At the PBEsol level, NiAu2Zn (I-4m2) shows a bulk resistivity × MFP, basal plane of 14.07 10⁻¹⁶ Ω m² and a ρ_0 × λ (∥ c) of 6.958 10⁻¹⁶ Ω m².
According to PBEsol, TiAuSi2 (P4/mmm) has a bulk resistivity × MFP, basal plane of 12.74 10⁻¹⁶ Ω m² and a ρ_0 × λ (∥ c) of 10.36 10⁻¹⁶ Ω m².
At the PBEsol level, MoAs (P-6m2) shows a bulk resistivity × MFP, basal plane of 13.56 10⁻¹⁶ Ω m² and a ρ_0 × λ (∥ c) of 10.27 10⁻¹⁶ Ω m².
At the PBEsol level, MgYAu2Zn2 (P-3m1) shows a bulk resistivity × MFP, basal plane of 10.47 10⁻¹⁶ Ω m², a ρ_0 × λ (∥ c) of 11.71 10⁻¹⁶ Ω m², a Poisson's ratio (Voigt–Reuss–Hill average) of 0.334, a longitudinal wave velocity of the polycrystalline aggregate of 3.833 km/s, a polycrystalline shear wave velocity of 1.912 km/s and a Debye temperature from elastic constants of 241.7 K.
At the PBEsol level, La2Ir3Ga (R-3m) shows a bulk resistivity × MFP, basal plane of 18.93 10⁻¹⁶ Ω m², a ρ_0 × λ (∥ c) of 22.33 10⁻¹⁶ Ω m², a Poisson's ratio (Voigt–Reuss–Hill average) of 0.359, a longitudinal wave velocity of the polycrystalline aggregate of 4.057 km/s, a polycrystalline shear wave velocity of 1.901 km/s and a Debye temperature from elastic constants of 240.4 K.
At the optB86b-vdW level, Ag (Fm-3m) (+3% biaxial strain in the (111) plane, other dimensions held) shows a bulk resistivity × MFP, basal plane of 8.856 10⁻¹⁶ Ω m², a ρ_0 × λ (∥ c) of 8.604 10⁻¹⁶ Ω m², a strain energy per atom of 20.61 meV per atom and an average in-plane normal stress (+ tensile, − compressive) of 5.970 GPa.
According to PBEsol, SrPdGa (P-6m2) has a bulk resistivity × MFP, basal plane of 9.867 10⁻¹⁶ Ω m², a ρ_0 × λ (∥ c) of 16.50 10⁻¹⁶ Ω m², a Poisson's ratio (Voigt–Reuss–Hill average) of 0.363, a longitudinal wave velocity of the polycrystalline aggregate of 3.606 km/s, a polycrystalline shear wave velocity of 1.673 km/s and a Debye temperature from elastic constants of 195.4 K.
According to PBEsol, Mg2ScZn (P4mm) has a bulk resistivity × MFP, basal plane of 10.27 10⁻¹⁶ Ω m², a ρ_0 × λ (∥ c) of 13.45 10⁻¹⁶ Ω m², a Poisson's ratio (Voigt–Reuss–Hill average) of 0.244, a longitudinal wave velocity of the polycrystalline aggregate of 5.311 km/s, a polycrystalline shear wave velocity of 3.090 km/s and a Debye temperature from elastic constants of 375.6 K.